| crystal | symmetry | case | method | remark | result |
|---|---|---|---|---|---|
| BaPdZnIn | R3m, rhombohedral | using the BaAuZnIn cell parameters | PET-OMAD-S (machine-learned potential) | - | lowest optical phonon frequency at Γ (imaginary shown as negative) 53.70 cm⁻¹ |
| Ir2CoAl3 | P4/mmm, tetragonal | - | r²SCAN+SOC | - | theoretical VBM–CBM gap 0.0 eV |
| Ca2Hf3O8 | C2/m | - | MACE-MPA-0 (machine-learned potential) | - | E_f -3.6 eV atom⁻¹ |
| Sn3Se4Te2 | P3m1, trigonal | at 3 GPa | LDA | doubtful: it relaxed to a cell whose proportions differ from the given one's by over 8% | N(E) within ~0.2 eV of EF 0.423 states/eV per atom |
| Y2CoGa3 | Cm | - | HSE06 | - | theoretical VBM–CBM gap 0.0 eV |
| La2LuScO6 | P21/c | - | PBEsol | - | volume per atom 14 Å³ per atom |
| fcc V | - | - | GAM | - | N(E) within ~0.2 eV of EF 1.760 states/eV per atom; mean Fermi speed 3.181 10⁵ m/s; E − E_bcc 229.3 meV per atom |
| LuScGe2O7 | C2 | - | r2SCAN | without LO-TO splitting | highest-frequency Γ mode without LO–TO splitting 949 cm⁻¹ |
| Zr2AgAs4 | P-4m2, tetragonal | - | r2SCAN | - | E_f -0.8 eV atom⁻¹ |
| MnPtNi2 | P4/mmm, tetragonal | - | SevenNet-0 (machine-learned potential) | - | elastic stiffness constant C44 63.18 GPa; VRH Poisson's ratio 0.303; isotropic aggregate VP 4.102 km s⁻¹; polycrystalline transverse sound velocity 2.181 km s⁻¹; Debye temperature from elastic constants 312.6 K |
| Na3TaS2Se2 | Fmm2, orthorhombic | - | PBEsol | - | hole eff. mass (directional harmonic avg.) 0.704 m₀; Hill shear modulus 8.74 GPa; E_Hill 23.25 GPa; VRH Poisson's ratio 0.330; isotropic aggregate VP 2.900 km s⁻¹ |
| CdIn2TeSSe2 | P1, triclinic | - | BLYP+D3(BJ) | - | CBM effective mass 0.10 m₀ |